At the r2SCAN+rVV10 level, Li₃SbTe₈ [I4/mmm] shows a calculated density of 5.70 g/cm3, a formation energy ΔEcp relative to the most competing phases of 86 meV per atom, a cohesive energy of 2.69 eV per atom and a N(EF) of 0.43 per eV per atom.
At the r²SCAN level, KLi₂PS₄ [I4̄2m] shows a calculated density of 2.05 g/cm3, a formation energy ΔEcp relative to the most competing phases of -18 meV per atom and a cohesive energy of 3.53 eV per atom.
At the r2SCAN+rVV10 level, Mg3InS4 [P4/mmm] shows a calculated density of 3.48 g/cm3, a formation energy ΔEcp relative to the most competing phases of 83 meV per atom, a cohesive energy of 3.92 eV per atom and a N(EF) of 0.07 per eV per atom.
At the r²SCAN level, Sr₅Sn₃TeBr₁₄ [Imm2] shows a calculated density of 4.67 g/cm3, a formation energy ΔEcp relative to the most competing phases of 40 meV per atom and a cohesive energy of 3.50 eV per atom.
According to r2SCAN+rVV10, Mg(ClO₂)₂ [Ccce] has a calculated density of 3.01 g/cm3 and a cohesive energy of 2.99 eV per atom.
According to r2SCAN+rVV10, ordered InI₀.₇₅Cl₀.₂₅ [Pm] has a calculated density of 5.30 g/cm3 and a cohesive energy of 2.66 eV per atom.
According to r²SCAN, K₂PtC₆Sb₂ [P3̄m1] has a calculated density of 4.79 g/cm3, a formation energy ΔEcp relative to the most competing phases of 19 meV per atom, a cohesive energy of 5.54 eV per atom and a N(EF) of 0.32 per eV per atom.
At the r²SCAN level, LuBO₃ [Cmcm] shows a calculated density of 6.65 g/cm3, a formation energy ΔEcp relative to the most competing phases of 49 meV per atom and a cohesive energy of 7.09 eV per atom. As measured, LuBO3 (phase not stated) has a density of 6.9 g/cm³.
According to r²SCAN, ThCu₂P₂ (thorium copper phosphide) [P3̄m1] has a calculated density of 7.74 g/cm3, a formation energy ΔEcp relative to the most competing phases of 27 meV per atom and a cohesive energy of 4.98 eV per atom.
According to r²SCAN, ZrOTe [P4/nmm] has a calculated density of 6.28 g/cm3, a formation energy ΔEcp relative to the most competing phases of 34 meV per atom and a cohesive energy of 5.97 eV per atom.
According to r²SCAN, Sr₂Au₂GaSi (strontium gold gallium silicide) [P6̄m2] has a calculated density of 7.42 g/cm3, a cohesive energy of 3.69 eV per atom and a N(EF) of 0.472 per eV per atom.
According to PBE, Ni₂ZrTe₂ (nickel zirconium telluride) [P3̄m1] has a calculated density of 6.52 g/cm3, a formation energy ΔEcp relative to the most competing phases of 43 meV per atom, a cohesive energy of 4.61 eV per atom and a N(EF) of 0.33 per eV per atom.
According to r2SCAN+rVV10, SrGa₂Te₄ (strontium gallium telluride) [I4̄] has a calculated density of 5.15 g/cm3 and a cohesive energy of 3.39 eV per atom.
At the r2SCAN+D4 level, AlWO4 [C2/m] shows a calculated density of 7.73 g/cm3 and a formation energy ΔEcp relative to the most competing phases of -19 meV per atom. Experiment gives it a density of 7.69 g/cm³ (single crystal).
According to r²SCAN, Ni₃Si₇P₁₀ [C2] has a calculated density of 3.29 g/cm3 and a cohesive energy of 4.33 eV per atom.
According to r²SCAN, GaSi₂P [R3m] has a calculated density of 3.22 g/cm3, a formation energy ΔEcp relative to the most competing phases of 28 meV per atom and a cohesive energy of 4.12 eV per atom.
According to r²SCAN, the Sr-In-Ga compound SrIn₂Ga₂ [I4/mmm] has a calculated density of 6.15 g/cm3, a formation energy ΔEcp relative to the most competing phases of 3 meV per atom, a cohesive energy of 2.89 eV per atom and a N(EF) of 0.20 per eV per atom.
At the r²SCAN level, BaSrTi₂N₄ (barium strontium titanium nitride) [P4mm] shows a calculated density of 5.12 g/cm3, a formation energy ΔEcp relative to the most competing phases of 14 meV per atom and a cohesive energy of 5.60 eV per atom.
At the r²SCAN level, Ca₄MgTi₂N₆ (calcium magnesium titanium nitride) [C2/m] shows a calculated density of 3.06 g/cm3 and a cohesive energy of 5.04 eV per atom.
According to r²SCAN, Ta2WRe [Fm-3m] has a calculated density of 18.45 g/cm3, a formation energy ΔEcp relative to the most competing phases of 16 meV per atom, a cohesive energy of 8.17 eV per atom and a N(EF) of 0.42 per eV per atom.
According to r2SCAN+rVV10, Ba₃SbI₃ [Pm3̄m] has a calculated density of 4.47 g/cm3, a formation energy ΔEcp relative to the most competing phases of 27 meV per atom and a cohesive energy of 3.80 eV per atom.
According to r2SCAN+rVV10, Sc₂Ru₆C (scandium ruthenium carbide) [Fm3̄m] has a calculated density of 9.46 g/cm3, a formation energy ΔEcp relative to the most competing phases of 103 meV per atom, a cohesive energy of 6.43 eV per atom and a N(EF) of 1.35 per eV per atom.
At the r²SCAN level, K₃AlAs₂O₆ [P3̄m1] shows a calculated density of 3.63 g/cm3, a formation energy ΔEcp relative to the most competing phases of 94 meV per atom and a cohesive energy of 4.38 eV per atom.
According to r²SCAN, SrAc2O4 [I-42d] has a calculated density of 8.61 g/cm3, a formation energy ΔEcp relative to the most competing phases of 75 meV per atom and a cohesive energy of 6.23 eV per atom.